## indium gallium zinc oxide (ZnInGaO4) (#160), silver substituting for indium
HSE06 results
E_ZPL (hole capture, initial charge -1): 1.80 eV
lattice reorganization energy λ (h⁺ capture, initial q = -1): 0.87 eV
mean phonon energy of the q → q + 1 hole-capture transition with q = -1: 43 meV
lower bound to the Huang-Rhys S factor for hole capture at a centre in charge state -1: 20.3
classical hole capture barrier (q = -1): 0.25 eV
luminescence band maximum for radiative capture of a hole by the defect with charge -1: 0.93 eV

## ordered Ga0.25Al0.75N (#6), missing nitrogen atom, 1a site at (0.88, 0, 0.34)
r2SCAN with HSE06 band edges results
remark: further charges may be stable
E_ZPL (hole capture, initial charge 0): 3.90 eV
lattice reorganization energy λ (h⁺ capture, initial q = 0): 0.78 eV
mean phonon energy of the q → q + 1 hole-capture transition with q = 0: 63 meV
lower bound to the Huang-Rhys S factor for hole capture at a centre in charge state 0: 12.5
classical hole capture barrier (q = 0): 3.10 eV
luminescence band maximum for radiative capture of a hole by the defect with charge 0: 3.12 eV